r²SCANh gives RbKCdO₂ [I4mm, tetragonal] ((001) biaxial strain, ε∥ = +3%, ε⊥ = 0) an onset of strong absorption (10 per μm) of 3.898 eV, a reflectance at 589 nm of 8.776 %, a refractive index at 589 nm of 1.842, an extinction coefficient at 589 nm of 0.000, a refractive index at 193 nm of 1.140 and an extinction coefficient at 193 nm of 1.149.
r2SCAN meta-GGA predicts that HfZr3O8 [P422] has an onset of strong absorption (10 per μm) of 5.028 eV, a reflectance at 589 nm of 15.47 %, a refractive index at 589 nm of 2.297, an extinction coefficient at 589 nm of 0.000, a refractive index at 193 nm of 2.847 and an extinction coefficient at 193 nm of 0.935.
When unstrained Si3N4 (amorphous) is measured, the refractive index is 2.05. HSE06 hybrid DFT gives gamma-Si3N4 [Fd-3m] (+3% biaxial strain in the (111) plane) an onset of strong absorption (10 per μm) of 6.856 eV, a reflectance at 589 nm of 13.58 %, a refractive index at 589 nm of 2.167, an extinction coefficient at 589 nm of 0.000, a refractive index at 193 nm of 2.610 and an extinction coefficient at 193 nm of 0.075.
r2SCAN meta-GGA predicts that Cu4Hf2Se5S [Pm] has an onset of strong absorption (10 per μm) of 1.890 eV, a reflectance at 589 nm of 37.80 %, a refractive index at 589 nm of 3.997, an extinction coefficient at 589 nm of 0.856, a refractive index at 193 nm of 2.112 and an extinction coefficient at 193 nm of 1.698.